Calculated properties

formula, space group, case, theory, remark, result
Ba2YInTe5, Cmc21, -, r2SCAN and r2SCAN+rVV10, signs depend on the cell's orientation, electro-optic tensor element r13 4.79 pm/V; electro-optic tensor element r51 4.70 pm/V; electro-optic tensor element r23 -1.91 pm/V; electro-optic tensor element r42 -1.88 pm/V; electro-optic tensor element r33 -0.20 pm/V
monoclinic Ag₃P₇Sn, P2₁/m, -, DFT (r2SCAN), -, Ag-projected mean phonon frequency 94 cm^-1; Sn-projected mean phonon frequency 122 cm^-1; P-projected mean phonon frequency 308 cm^-1
monoclinic Na₂O₇P₂Pd, C2/c, T = 600 K, DFT (r2SCAN), -, intragrain lattice thermal conductivity along a for a grain size of 100 nm 1.2 W/m·K; lattice thermal conductivity along the b axis within a single 100 nm grain 0.94 W/m·K; κ_L ∥ c (within one 100 nm grain) 1.2 W/m·K
triclinic In₂Rb₄S₅, P1̄, -, r2SCAN+rVV10 and r2SCAN, -, frequency ω of the strongest infrared-active mode 338 cm^-1; intensity of the strongest infrared line 389 km/mol; summed IR intensity ΣI_IR 2260 km/mol; highest polar LO phonon frequency 367 cm^-1